MgTaGe, (001) film, about 14 Å thick (on the ordered crystal's own axes), with In for the outermost Mg; r²SCAN; E$_{vac}$ − E$_F$: 4.6 eV
hexagonal Al$_3$AsSb$_2$(10$\bar{1}$0) surface in P6$_3$mc, #186, 7.3 Å slab; LDA; electron affinity (EA): 4.2 eV